We ran vdW-DF2 on BAl$_4$As$_4$Sb in #119 and found that its calculated E$_g$ (direct) is 0.329 eV.